Simulation summary

At the optB88-vdW//rev-vdW-DF2 level, D022 NbAl3 in I4/mmm (remark: not checked against measurements) shows a harmonic free energy of formation at 200 °C of -0.383 eV/atom, a harmonic free energy of formation at 300 °C of -0.375 eV/atom and a harmonic free energy of formation at 400 °C of -0.367 eV/atom.
According to optB88-vdW//rev-vdW-DF2, Al1 Hf2 in I4/mcm (remark: not checked against measurements) has a harmonic free energy of formation at 200 °C of -0.244 eV/atom, a harmonic free energy of formation at 300 °C of -0.241 eV/atom and a harmonic free energy of formation at 400 °C of -0.239 eV/atom.
At the rev-vdW-DF2 level, tungsten trichloride in R-3 (remark: not checked against measurements; has imaginary modes; open d shells are described poorly without a U) shows a harmonic free energy of formation at 200 °C (from solid W and Cl2 gas at 1 bar) of -0.651 eV/atom, a harmonic free energy of formation at 300 °C (from solid W and Cl2 gas at 1 bar) of -0.593 eV/atom and a harmonic free energy of formation at 400 °C (from solid W and Cl2 gas at 1 bar) of -0.536 eV/atom.
At the rev-vdW-DF2 level, D8m pentatungsten trisilicide (remark: not checked against measurements) shows a harmonic free energy of formation at 200 °C of -0.147 eV/atom, a harmonic free energy of formation at 300 °C of -0.149 eV/atom and a harmonic free energy of formation at 400 °C of -0.151 eV/atom.
According to r²SCAN+rVV10//rev-vdW-DF2, tantalum(V) bromide in Pnma (remark: not checked against measurements) has a harmonic free energy of formation at 200 °C (from solid Ta and Br2 gas at 1 bar) of -0.983 eV/atom, a harmonic free energy of formation at 300 °C (from solid Ta and Br2 gas at 1 bar) of -0.920 eV/atom and a harmonic free energy of formation at 400 °C (from solid Ta and Br2 gas at 1 bar) of -0.858 eV/atom.
According to optB88-vdW//rev-vdW-DF2, Hf3P in P42/n (remark: not checked against measurements) has a harmonic free energy of formation at 200 °C (from solid Hf and black phosphorus) of -0.760 eV/atom, a harmonic free energy of formation at 300 °C (from solid Hf and black phosphorus) of -0.757 eV/atom and a harmonic free energy of formation at 400 °C (from solid Hf and black phosphorus) of -0.753 eV/atom.
At the RPBE//rev-vdW-DF2 level, molybdenum(III) bromide in P6_3/mcm (remark: not checked against measurements; has imaginary modes; open d shells are described poorly without a U) shows a harmonic free energy of formation at 200 °C (from solid Mo and Br2 gas at 1 bar) of -0.272 eV/atom, a harmonic free energy of formation at 300 °C (from solid Mo and Br2 gas at 1 bar) of -0.215 eV/atom and a harmonic free energy of formation at 400 °C (from solid Mo and Br2 gas at 1 bar) of -0.158 eV/atom.
At the RPBE//rev-vdW-DF2 level, molybdenum(VI) tetrachloride oxide in P-1 (remark: not checked against measurements; has imaginary modes) shows a harmonic free energy of formation at 200 °C (from solid Mo and O2 gas at 1 bar and Cl2 gas at 1 bar) of -0.690 eV/atom, a harmonic free energy of formation at 300 °C (from solid Mo and O2 gas at 1 bar and Cl2 gas at 1 bar) of -0.627 eV/atom and a harmonic free energy of formation at 400 °C (from solid Mo and O2 gas at 1 bar and Cl2 gas at 1 bar) of -0.565 eV/atom.
At the r²SCAN+rVV10//rev-vdW-DF2 level, AlB2-type ZrB2 in P6/mmm (remark: not checked against measurements) shows a harmonic free energy of formation at 200 °C of -1.075 eV/atom, a harmonic free energy of formation at 300 °C of -1.071 eV/atom and a harmonic free energy of formation at 400 °C of -1.066 eV/atom.
According to r²SCAN+rVV10//rev-vdW-DF2, Ni3P in I-4 (remark: not checked against measurements) has a harmonic free energy of formation at 200 °C (from solid Ni and black phosphorus) of -0.450 eV/atom, a harmonic free energy of formation at 300 °C (from solid Ni and black phosphorus) of -0.451 eV/atom and a harmonic free energy of formation at 400 °C (from solid Ni and black phosphorus) of -0.452 eV/atom.
At the r²SCAN+rVV10//rev-vdW-DF2 level, titanium(IV) fluoride in Pnma (remark: not checked against measurements; has imaginary modes) shows a harmonic free energy of formation at 200 °C (from solid Ti and F2 gas at 1 bar) of -3.338 eV/atom, a harmonic free energy of formation at 300 °C (from solid Ti and F2 gas at 1 bar) of -3.276 eV/atom and a harmonic free energy of formation at 400 °C (from solid Ti and F2 gas at 1 bar) of -3.216 eV/atom.
According to r²SCAN+rVV10//rev-vdW-DF2, scandium dodecaboride in Fm-3m (remark: not checked against measurements; counts from a magnetic state of an element, which rev-vdW-DF2 finds nonmagnetic) has a harmonic free energy of formation at 200 °C of -0.245 eV/atom, a harmonic free energy of formation at 300 °C of -0.247 eV/atom and a harmonic free energy of formation at 400 °C of -0.249 eV/atom.
According to optB88-vdW//rev-vdW-DF2, Mo8 P5 in Pm (remark: not checked against measurements) has a harmonic free energy of formation at 200 °C (from solid Mo and black phosphorus) of -0.442 eV/atom, a harmonic free energy of formation at 300 °C (from solid Mo and black phosphorus) of -0.440 eV/atom and a harmonic free energy of formation at 400 °C (from solid Mo and black phosphorus) of -0.438 eV/atom.
At the r²SCAN+rVV10//rev-vdW-DF2 level, orthorhombic dicobalt phosphide (remark: not checked against measurements) shows a harmonic free energy of formation at 200 °C (from solid Co and black phosphorus) of -0.422 eV/atom, a harmonic free energy of formation at 300 °C (from solid Co and black phosphorus) of -0.420 eV/atom and a harmonic free energy of formation at 400 °C (from solid Co and black phosphorus) of -0.419 eV/atom.
According to r²SCAN+rVV10//rev-vdW-DF2, I7 Ta3 in Cmce (remark: not checked against measurements) has a harmonic free energy of formation at 200 °C (from solid Ta and I2 gas at 1 bar) of -0.528 eV/atom, a harmonic free energy of formation at 300 °C (from solid Ta and I2 gas at 1 bar) of -0.469 eV/atom and a harmonic free energy of formation at 400 °C (from solid Ta and I2 gas at 1 bar) of -0.411 eV/atom.
According to rev-vdW-DF2, epsilon-titanium(II) oxide (remark: not checked against measurements) has a harmonic free energy of formation at 200 °C (from solid Ti and O2 gas at 1 bar) of -2.491 eV/atom, a harmonic free energy of formation at 300 °C (from solid Ti and O2 gas at 1 bar) of -2.438 eV/atom and a harmonic free energy of formation at 400 °C (from solid Ti and O2 gas at 1 bar) of -2.386 eV/atom.